Simulation summary

| compound | symmetry | system | theory | remark | result |
|---|---|---|---|---|---|
| CoSn-type NiIn | - | DFT-r2SCAN optimised crystal structure | LAK | - | mean Fermi velocity 7.44 ×10⁵ m/s |
| Si4O5N2 on a Si(001) substrate | - | Si dangling bond (backed by three Si, a model of the Pb1 centre) near the interface, 1.0 Å into the Si from interface 2, total charge 0, reaction: Si-H → bare Si + H in a nearby bond | RPBE | one path at one site in one model; the same calculation in HSE06 missed its lab check | forward barrier 2.23 eV |
| Nb | Im-3m | Mg on Nb's site | r²SCAN + defect scattering theory | - | residual resistivity in the dilute limit 4.47 μΩ cm per at.% |
| Pt3 cluster on Cu(100) | - | before reaction with the surface | RPBE | the same calculation in r2SCAN+rVV10 missed its lab check | energy of the heaped or upright form less the flat-lying form 1.73 eV |